Calculated properties

Within r2SCAN+SOC, a neutral interstitial helium atom (He_i) in MgLa2Pd2 (P4/mbm, no. 127) (supercell size: 30 atoms) is found to have an electronic DOS in a window of about ±0.4 eV centered on the Fermi energy of 0.638 states/eV per atom. Within r²SCAN, InGa4P2N2Sb (Imm2, no. 44) is found to have an electronic DOS in a window of about ±0.4 eV centered on the Fermi energy of 0.155 states/eV per atom. Cadmium substituting for niobium (CdNb) (site 3 of 3) in BaNb7O9 (P4/mmm, no. 123) (with 14.3% cadmium) was studied in r2SCAN+SOC, where its electronic DOS in a window of about ±0.4 eV centered on the Fermi energy equals 0.291 states/eV per atom. Within SOGGA, SrNiIn4 (Cmcm, no. 63) is found to have an electronic DOS in a window of about ±0.4 eV centered on the Fermi energy of 0.421 states/eV per atom. Within optB88-vdW, Sc4GeAs2Se (P2/m, no. 10) is found to have an electronic DOS in a window of about ±0.4 eV centered on the Fermi energy of 0.233 states/eV per atom. Mg substituting for Mn in L12 MnNi3 (Pm-3m) (11.1% Mg) was studied in EV93, where its electronic DOS in a window of about ±0.4 eV centered on the Fermi energy equals 0.990 states/eV per atom, its spin polarization P close to the Fermi level equals 0.55 %, its M_tot per cell equals 40.46 Bohr magnetons and its highest spin magnetic moment among all atomic sites equals 3.249 Bohr magnetons. RhCo4 (P-6m2, no. 187) was studied in vdW-DF-cx, where its electronic DOS in a window of about ±0.4 eV centered on the Fermi energy equals 1.163 states/eV per atom, its spin polarization P close to the Fermi level equals -27.63 % and its highest spin magnetic moment among all atomic sites equals 1.799 Bohr magnetons. Within GGA-PBEsol, Co2IrCu2Al3 (Pmm2, no. 25) is found to have an electronic DOS in a window of about ±0.4 eV centered on the Fermi energy of 0.547 states/eV per atom, a spin polarization P close to the Fermi level of -0.14 % and a highest spin magnetic moment among all atomic sites of 0.738 Bohr magnetons.